Simulation summary

formula, symmetry, functional, remark, computed band gap [eV]
Cu3MnGa2Se6, Fdd2, HSE06, -, 0.0
La12Rh6Sn, Im-3, r2SCAN, -, 0.0
Sr₂FeRh₂, "C2/c, monoclinic", HSE06, -, 0.0
MnB12H12, C2/m, HSE06, -, 5.0
SrCl₆F₂, "P1̄, triclinic", HSE06, -, 3.0
Ni₂RhSb, "C2/m, monoclinic", HSE06, -, 0.0
Cs₂EuI₂Cl₂, "I4/mmm, tetragonal", HSE06, -, 3.4
HfTa₃V₈, "P3m1, trigonal", r2SCAN, -, 0.0
Cs4KF5, I4/m, HSE06, -, 7.3
CaRh₂GaGe, "P4/nmm, tetragonal", r2SCAN, -, 0.0
Ba₄Po₃O₁₀, "I4/mmm, tetragonal", HSE06, -, 0.3
Fr₃RbF₄, "Cmmm, orthorhombic", HSE06, -, 6.3
BaSr₂TcO₆, "Pc, monoclinic", HSE06, -, 1.1
Tl5S2I, I4/mcm, r2SCAN+rVV10, -, 1.0
Sm3DyN4, Pm-3m, HSE06, 4f levels left out, 0.7
ThTe₂I₂, "C2/m, monoclinic", HSE06, -, 1.4
Rb₂Al₂Sb₃, "C2/m, monoclinic", r2SCAN+rVV10, -, 0.0
Ba₂BeUS₅, "Cmc2₁, orthorhombic", HSE06, -, 2.0
NaNiTc₂O₈, "C2/m, monoclinic", r2SCAN+U, -, 0.0
Nd₂B₈O₁₅, "P2/c, monoclinic", HSE06, 4f levels left out, 7.0
Cd3ZnTe4, I-42m, GW (G₀W₀@r2SCAN), -, 2.0
Li2BaSrH6, Fm-3m, HSE06, -, 3.1
CaLaCuTeS₂, "Cmcm, orthorhombic", HSE06, -, 1.5
NiS₆F₂, "C2/m, monoclinic", r2SCAN+rVV10, -, 1.2
NaCa2SbCl8, P2/m, HSE06, -, 3.9
rubidium metatitanate, "Cmcm, orthorhombic", HSE06, -, 5.2
Ra₄SiI₄, "C2/m, monoclinic", r2SCAN+rVV10, -, 0.6
TlMgCrF₆, "Ima2, orthorhombic", HSE06, -, 5.4
KIn₂Sn₂Cl₇, "Imm2, orthorhombic", r2SCAN+rVV10, -, 2.0
Ca2SnRuO6, P21/c, r2SCAN, -, 0.5
InSiO₃, "P3̄1m, trigonal", HSE06, -, 4.3
Ba₂CmO₄, "Pbam, orthorhombic", HSE06, -, 1.8